{"formula": "PbLa2Se4", "sg": "I-42d, No. 122", "xc": "HSE06+D3", "volume [Å³ per atom]": 25.7}
{"formula": "CsAuSb", "sg": "Cmcm, No. 63", "xc": "HSEsol", "volume [Å³ per atom]": 40.4}